| formula | system | method | remark | result |
|---|---|---|---|---|
| AlMe3 adsorbed on Si(111), with one OH on each top Si atom | coverage 0.87 per nm², intact | RPBE-D3//r²SCAN+rVV10 | not checked against measurements; an idealized termination | E(adsorbate/surface) − E(surface) − ½E(Al2Me6) -0.48 eV |
| system of one He atom and an unsupported 1H-MoS2 monolayer with one vacant S site in its upper face | - | rev-vdW-DF2 on r²SCAN+rVV10 geometries | r2SCAN+rVV10 missed its lab check on the few such cases measured | adsorption energy (in its physisorption well on the upper side, negative if bound) -0.026 eV |
| AlMe2Cl adsorbed on a free monolayer of MoS2 | non-dissociative adsorption, θ = 0.72 nm⁻² | ωB97M-V//r²SCAN+rVV10 | not checked against measurements | E(adsorbate/surface) − E(surface) − ½E([AlMe2Cl]2) 0.05 eV |
| AlCl3 adsorbed on TiN(111), with a full layer of NH in the places of the next N | coverage 1.08 per nm², intact | vdW-DF2 | not checked against measurements; an idealized termination; a bond of the surface opens | adsorption energy relative to ½ Al2Cl6 -1.25 eV |